{"formula": "Pb3GeO8", "sg": "P2", "case": "-4.5% biaxial strain in the (001) plane", "xc": "HSE", "calculated Eg [eV]": 0.7}
{"formula": "CrRu₃", "sg": "Pm3̄m, no. 221", "xc": "GGA-PBEsol", "calculated Eg [eV]": 0.0}
{"formula": "Al₆CoCu₃Ni₂", "sg": "Pm, no. 6", "case": "+4.5% biaxial strain parallel to (001)", "xc": "HSE", "calculated Eg [eV]": 0.0}
{"formula": "yttrium hexaboride", "sg": "Pm3̄m, no. 221", "xc": "HSE", "calculated Eg [eV]": 0.0}
{"formula": "O₈SSeTe₂", "sg": "Cm, no. 8", "case": "uniaxial [010] strain of -0.5%", "xc": "GGA-PBEsol", "calculated Eg [eV]": 2.8}
{"formula": "AsB₇N₃P₃", "sg": "Imm2, no. 44", "case": "under an applied pressure of 8 GPa", "xc": "GGA-PBEsol", "remark": "doubtful: the gap is so narrow that the bands may be crossed or inverted", "calculated Eg [eV]": 0.1}
{"formula": "Ti3PtS8", "sg": "R-3m", "xc": "LDA (VWN)", "calculated Eg [eV]": 0.0}
{"formula": "BaNiP₄Pd", "sg": "I4̄m2, no. 119", "case": "uniaxial [100] strain of -1%", "xc": "rev-vdW-DF2", "calculated Eg [eV]": 0.0}